## clean Ru(0001), In atom (in ClIn; bonded to Cl, and to 3 Ru of the surface) of reacted InCl3 (split into ClIn (on Ru) and 2 × Cl (on Ru)), coverage 0.99 per nm²
r2SCAN ΔSCF on r2SCAN+rVV10 geometries results
remark: its lab check passed, but had no case like this; its calibration, in a metal, may not carry over; other products may be lower
core-level In 3d5/2 binding energy (from the Fermi level, calibrated to one measured line): 443.91 eV

## diamond-cubic Ge (Fd-3m), Ga_Ge–V_Ge, net spin 0 μB at charge -1 and 1 μB at charge -2
HSE06 results
remark: the spin is unsure; depends on the cell's size; such values missed their lab check
relaxation energy (charge -1, from the geometry of charge -2): 0.03 eV
Huang Rhys factor (charge -1, from the geometry of charge -2): 4.3
effective phonon energy (charge -1, along the -1/-2 configuration coordinate): 7 meV
relaxation energy (charge -2, from the geometry of charge -1): 0.05 eV
Huang Rhys factor (charge -2, from the geometry of charge -1): 6.9
effective phonon energy (charge -2, along the -1/-2 configuration coordinate): 8 meV

## 4H-SiC, B_C–O_C, in its lowest form at each charge
HSE06 results
remark: not checked against measurements
lowest principal value of the elastic dipole (positive if it expands the crystal) (charge -1, Fermi level at the valence band top): -5.2 eV
middle principal value of the elastic dipole (positive if it expands the crystal) (charge -1, Fermi level at the valence band top): 12.2 eV
highest principal value of the elastic dipole (positive if it expands the crystal) (charge -1, Fermi level at the valence band top): 26.0 eV

## bare W(110), reaction Hf(OtBu)4 → Hf(OtBu)3* + OtBu* (Hf(OtBu)4 = tetrakis(tert-butoxo)hafnium) at a full inhibitor layer of ethanol (bound by EtOH → C2H5O* + ½ H2; 6.7 per nm²), less one molecule per cell,, 1.48 nm² cell
optB88-vdW//r2SCAN+rVV10 results
remark: not checked against measurements; a product has no bond to the surface, and might desorb; includes a rearrangement of the surface; the inhibitors move aside, over an unknown barrier; the reference layer relaxed to a lower form
reaction energy (from the separated reactants to the adsorbed products): 0.55 eV

## adlayer of MoCp on Si-terminated hexagonal MoSi2(10-11), 1.78 nm² cell
optB88-vdW//rev-vdW-DF2 results
remark: not checked against measurements; the surface itself rearranges; at best metastable in rev-vdW-DF2; may be far too high, as forms that rebuild the surface were set aside
mean formation energy per adsorbate (5.6 per nm², against Mo(s), CH4(g) and H2(g)): 5.87 eV

## gaseous C6F5, name: pentafluorophenyl radical
r2SCAN-D4//ωB97X-D3(BJ) results
remark: not checked against measurements
vertical ionization energy: 9.69 eV
vertical electron affinity: 2.61 eV
anion vertical detachment energy: 3.31 eV

## Ir(111), with a quarter layer of O in fcc hollows (2×2), surface O atom (bonded to N of the adsorbate; 1.9 Å above the adsorbate-free surface's top heavy atom) beside reacted NF3 (split into NO (with O from the slab, with no bond to the surface) and 3 × F (on Ir)), coverage 0.98 per nm²
r2SCAN ΔSCF on r2SCAN+rVV10 geometries results
remark: its lab check passed, but had no case like this; other products may be lower
core-level O 1s binding energy (from the Fermi level, calibrated to one measured line): 534.19 eV

## Si0.5Ge0.5(100)-(2×1) slab with every dimer atom bonded to a single H, etch step (*Ge)(*GeH)(*Si)SiH + H(g) → (*Ge)(*Si)SiH2 + *GeH• (H• breaking the Si-Ge dimer bond, from the Si side), at a site where one Si atom starts bonded to H at 1.49, Si at 2.36, Ge at 2.40, Ge at 2.45 Å, 1.22 nm² cell
HSE06-D3(BJ)//r2SCAN+rVV10 results
remark: not checked against measurements; one random arrangement of the alloy
reaction energy (from the separated reactants to the product): -1.41 eV

## Si dangling bond backed by two Si and one Ge near the SiO2/Si0.75Ge0.25(110) interface, with the Si0.75Ge0.25 strained to Si, 0.8 Å into the Si0.75Ge0.25 from interface 2, total charge 0, reaction: Si• + H2 → Si-H + H
RPBE results
remark: one path at one site in one model; the released atom ends up bonded, not free; the same calculation in HSE06 missed its lab check
energy of the initial state relative to the neutral dangling bond alone and H2 in the gas: 0.47 eV
energy of the transition state relative to the neutral dangling bond alone and H2 in the gas: 1.34 eV
energy of the final state relative to the neutral dangling bond alone and H2 in the gas: 1.08 eV
reaction energy from separated reactants to separated products: 1.47 eV

## gas-phase dissociative ionization e⁻ + Al(NMe2) → Al + NMe2⁺ + 2 e⁻
r2SCAN-D4//ωB97X-D3(BJ) results
remark: not checked against measurements; a ground state's spin is unsure; the ion is taken intact, though it has a lower isomer
thermochemical threshold energy at 0 K: 12.14 eV

## gas-phase reaction HCl + SiH3OSiOSiH3 → SiHCl(OSiH3)2, second reactant: a molecular model of a twofold Si, which is a silylene; surface modeled: silica
ωB97M-V//ωB97X-D3(BJ) results
remark: not checked against measurements
reaction enthalpy at 298 K: -239.3 kJ/mol
Gibbs energy of reaction at 100 °C and 1 bar: -185.7 kJ/mol
Gibbs energy of reaction at 200 °C and 1 bar: -170.4 kJ/mol
Gibbs energy of reaction at 300 °C and 1 bar: -155.0 kJ/mol
Gibbs energy of reaction at 400 °C and 1 bar: -139.5 kJ/mol

## m-HfO2, F_O–H_i, in its lowest form at each charge
r²SCAN results
remark: not checked against measurements
lowest principal value of the elastic dipole (positive if it expands the crystal) (charge -2, Fermi level at the valence band top): 1.6 eV
middle principal value of the elastic dipole (positive if it expands the crystal) (charge -2, Fermi level at the valence band top): 6.4 eV
highest principal value of the elastic dipole (positive if it expands the crystal) (charge -2, Fermi level at the valence band top): 16.1 eV

## marcasite-type RuP2
rev-vdW-DF2 results
remark: not checked against measurements
harmonic free energy of formation at 200 °C (from solid Ru and black phosphorus): -0.602 eV/atom
harmonic free energy of formation at 300 °C (from solid Ru and black phosphorus): -0.596 eV/atom
harmonic free energy of formation at 400 °C (from solid Ru and black phosphorus): -0.591 eV/atom

## amorphous InGaZnO4 (a-InGaZnO4), Zn atom (bonded to 5 O; to 4 O without the defect; 3.93 Å from the defect) at interstitial H (charge -1; as a hydroxyl; nearest metals Ga at 2.2 Å, Zn at 2.3 Å, Ga at 2.7 Å, Ga at 2.7 Å and In at 3.0 Å)
r²SCAN results
remark: not checked against measurements; a learned potential made the glass; metals trap two of the electrons, and in HSE06 such forms are almost never as stable as charge +1; without the cell's charged background, about 0.2 eV higher per unit of positive charge; with the core hole its sign may differ
initial-state Zn 1s binding-energy shift (relative to its element's mean in the defect-free film): -0.01 eV
initial-state Zn 1s binding-energy shift (relative to the same atom without the defect): -0.44 eV

## the gas-phase dissociation IrCp(CO)(NH3)⁺ → Ir(CO)(NH3) + Cp⁺
ωB97M-V//ωB97X-D3(BJ) results
remark: not checked against measurements
dissociation energy at 0 K: 5.24 eV

## breaking of the Ge-O bond in a cluster model of SiGe, GeH2(SiH3)-OH, on reaction with H3PO4 in the aqueous phase, 3 further explicit waters, etchant at 1 mol/L, an alternative to the lowest path found, associative path
ωB97M-V/C-PCM//B3LYP-D4 results
remark: this method missed its lab check; rough, as a constrained structure stands in for a saddle
Gibbs energy barrier at 25 °C (largest rise from the reactants or any minimum reached first): 78.5 kJ/mol